First-principles data

| Crystal | Space group | System | Method | Density of states N(E) averaged over approximately E$_{F}$ ± 0.4 eV [states/eV per atom] |
|---|---|---|---|---|
| CdI2-type zirconium(IV) telluride | - | K substitutional on Zr, 1 in 9 | LDA (VWN) | 0.396 |
| Ca2Pd3AuSi4 | P-4m2 | neutral Pd vacancy (site 3 of 3), 40-atom cell | vdW-DF3-opt1 | 0.476 |